{"compound": "Sb monomer on Zr(0001)", "method": "DFT-PBEsol", "shortest interatomic distance to Zr at the equilibrium adsorption site (lowest in energy) [Å]": 2.85, "adatom height at the lowest-energy site, relative to the outermost atom of the clean surface [Å]": 1.97, "size of the adatom's Hirshfeld spin moment at its lowest-energy binding site [Bohr magnetons]": 0.00}